DFT results

crystal  symmetry  case  method  mean distance to the nearest neighbour [Å]  distance between the film's outermost nuclei [Å]  shortest distance between two atoms [Å]
InAlPSb  P3m1  (11-20)-oriented surface, 4.2 Å thick layer  PBEsol  2.433  2.912  2.314
Sc2V  P-6m2  (11-20)-oriented surface, 7.0 Å thick layer  PBEsol  2.761  4.794  2.611